DFT (PBEsol) predicts that wurtzite GaN with Sr on 25% of the cation sites and Hf on 25% of the cation sites (stress-free, one quasi-random Ga24Sr12Hf12N48 cell) (remark: the same calculation in HSE06 missed its lab check) has a calculated band gap Eg (counting any defect levels) of 0.95 eV.
HSE06 hybrid DFT predicts that monoclinic (P21/c) HfO2 with Al on 12.5% of the cation sites and Nb on 12.5% of the cation sites (stress-free, one quasi-random Hf24Al4Nb4O64 cell) (remark: not checked against measurements) has a calculated band gap Eg (counting any defect levels) of 4.58 eV.
r²SCAN+rVV10 gives the P21/c monoclinic phase of HfO2 with Ca dopants on 3.12% of cation sites and Nb co-dopants on 6.25% (stress-free, one quasi-random Hf29Nb2CaO64 cell) (remark: not checked against measurements) a calculated band gap Eg (counting any defect levels) of 3.48 eV.
DD-PBE0 on r²SCAN+rVV10 geometries predicts that rutile TiO2 with 1 Zr for Ti in 8 formula units ((101) film clamped to the lattice of MoO2, space group P1) (remark: not checked against measurements; for one orientation of the dopants) has a calculated band gap Eg of 3.44 eV.
HSE06 on r²SCAN+rVV10 geometries gives an R-type WSe2 homobilayer with AbA BcB stacking (at -1% biaxial strain, sites lettered from the bottom, anions in capitals) (remark: not checked against measurements) a calculated band gap Eg of 1.96 eV.
r2SCAN meta-GGA gives layered hexagonal (held flat) AlN with Sc on 25% of the cation sites, with the dopants filling whole columns along c (stress-free, Al36Sc12N48 cell) (remark: the same calculation in HSE06 missed its lab check) a calculated band gap Eg (counting any defect levels) of 1.83 eV.
HSE06 on r²SCAN+rVV10 geometries gives wz-Zn0.67Mg0.33O with Sn and compensating vacancies on 2.08% and 2.08% of the cation lattice sites, respectively (stress-free, one quasi-random Zn30Mg16SnO48 cell, uniform polarization reversal through the layered hexagonal structure) a calculated band gap Eg (at the transition state) of 3.42 eV.
r²SCAN+rVV10 gives monoclinic (P21/c) ZrO2 (clamped to the polar phase's (001) plane at +3% biaxial strain, in its own lowest orientation) (remark: not checked against measurements) a calculated band gap Eg of 4.18 eV.
HSE06 on r²SCAN+rVV10 geometries gives Pca2₁ Hf0.5Zr0.5O2 with 12.5% Te on the cation sites (stress-free, one quasi-random Hf14Zr14Te4O64 cell, uniform polarization reversal with the polar and spacer layers swapping roles) (remark: another path to the same state is lower) a calculated band gap Eg (at the transition state) of 4.16 eV.
HSE06 hybrid DFT gives In-doped wurtzite Al0.83Sc0.17N with In on 12.5% of cation sites (stress-free, one quasi-random Al34Sc8In6N48 cell) (remark: this method missed its lab check) a calculated band gap Eg (counting any defect levels) of 4.24 eV.
HSE06 on r²SCAN+rVV10 geometries predicts that monoclinic (P21/c) HfO2 with Y on 6.25% of the cation sites, compensating vacancies on 1.56% of the O sites and uncompensated vacancies on 1.56% of the O sites (stress-free, one quasi-random Hf30Y2O62 cell) (remark: not checked against measurements) has a calculated band gap Eg (counting any defect levels) of 2.38 eV.
HSE06 hybrid DFT gives La:HfO2, monoclinic P21/c, with La on 6.25% of cation sites, compensating V_O on 1.56% and uncompensated V_O on 1.56% of O sites (stress-free, one quasi-random Hf30La2O62 cell) (remark: not checked against measurements) a calculated band gap Eg (counting any defect levels) of 1.39 eV.
DFT (PBEsol) gives In-doped wurtzite AlN with In on 8.33% of cation sites ((0001) film at -2% biaxial strain, one quasi-random Al44In4N48 cell) (remark: the same calculation in HSE06 missed its lab check) a calculated band gap Eg (counting any defect levels) of 3.56 eV.
DFT (PBEsol) predicts that antipolar orthorhombic (Pbca) ZrO2 with Ta on 3.12% of the cation sites and N on 1.56% of the anion sites (stress-free, one quasi-random Zr31TaO63N cell) (remark: not checked against measurements) has a calculated band gap Eg (counting any defect levels) of 3.49 eV.
r²SCAN+rVV10 predicts that Zn-V co-doped wurtzite AlN with 25% Zn and 12.5% V on the cation sites (stress-free, one quasi-random Al30Zn12V6N48 cell) (remark: the same calculation in HSE06 missed its lab check) has a calculated band gap Eg (counting any defect levels) of 0.17 eV.
DFT (PBEsol) gives monoclinic P21/c ZrO2 doped with 6.25% Ge on the cation sites (clamped to the polar phase's (111) plane at +2% biaxial strain, in its own lowest orientation, one quasi-random Zr30Ge2O64 cell) (remark: not checked against measurements) a calculated band gap Eg (counting any defect levels) of 3.41 eV.
HSE06 on r²SCAN+rVV10 geometries predicts that HfO2 in the tetragonal P42/nmc structure with Al replacing 12.5% of the cations, charge-balanced by vacancies on 3.12% of the O sites (stress-free, one quasi-random Hf28Al4O62 cell) (remark: not checked against measurements; the tetragonal cell is distorted, and is tetragonal only on average) has a calculated band gap Eg (counting any defect levels) of 5.89 eV.
r²SCAN+rVV10 gives zinc blende AlN doped with 41.7% Cr on the cation sites (stress-free, one quasi-random Al28Cr20N48 cell) (remark: the same calculation in HSE06 missed its lab check; an electronic state is unsure; a structure has almost no gap, so the k-mesh may be too coarse) a calculated band gap Eg (counting any defect levels) of 0.00 eV.
DFT-LDA gives monoclinic (P21/c) HfO2 with Si on 12.5% of the cation sites (stress-free, one quasi-random Hf28Si4O64 cell) (remark: not checked against measurements; the monoclinic phase is strongly distorted) a calculated band gap Eg (counting any defect levels) of 4.00 eV.
HSE06 on r²SCAN+rVV10 geometries predicts that hexagonal wurtzite Al0.67Sc0.33N with a cation-site Ti fraction of 2.08% and an anion-site C fraction of 2.08% (stress-free, one quasi-random Al31Sc16TiCN47 cell, uniform polarization reversal through the layered hexagonal structure) has a calculated band gap Eg (at the transition state) of 2.52 eV.
HSE06 on r²SCAN+rVV10 geometries predicts that (Mg, Ta) co-doped rutile TiO2 with 1 Mg and 2 Ta on Ti sites in 8 formula units (lowest arrangement found, stress-free, space group Imm2) (remark: not checked against measurements) has a calculated band gap Eg of 3.63 eV.
HSE06 on r²SCAN+rVV10 geometries predicts that polar Pca2₁ ZrO2 with cation-site fractions of 6.25% Y and 6.25% Ta (stress-free, one quasi-random Zr28Y2Ta2O64 cell, lowest unconstrained path found for polarization reversal in 32 formula units) has a calculated band gap Eg (at the transition state) of 5.44 eV.
HSE06 on r²SCAN+rVV10 geometries gives Ga-doped wurtzite Al0.75Sc0.25N with Ga on 8.33% of cation sites ((0001) film at -2% biaxial strain, one quasi-random Al32Sc12Ga4N48 cell, lowest unconstrained path found for polarization reversal in 48 formula units) a calculated band gap Eg (at the transition state) of 4.38 eV.
DFT (PBEsol) predicts that anatase TiO2 with 2 Sc for Ti and 1 W for Ti in 16 formula units (lowest arrangement found, stress-free, space group C2) (remark: not checked against measurements; functionals give different space groups) has a calculated band gap Eg of 2.15 eV.